r2SCAN ΔSCF on r2SCAN+rVV10 geometries gives a surface Zn atom (bonded to 3 O, and to O of the adsorbate; 0.9 Å below the adsorbate-free surface's top heavy atom) beside the adsorbed product of the step O-AlMeCl* + H2O → O-AlCl(OH)* + CH4 (earlier: AlMe2Cl monomer binds at O-H and loses Me as CH4) on amorphous InGaZnO4 bearing 6.9 OH groups per square nanometer (coverage 0.86 × 10¹⁴ cm⁻²) (remark: its lab check passed, but had no case like this; one small patch, and a learned potential made the glass; the surface is metastable, as it has a lower form; its calibration, in a metal, may not carry over; the product may have lower forms) a core-level Zn 2p3/2 binding energy (from the vacuum level of the adsorbate-free surface, calibrated to one measured line) of 1026.51 eV.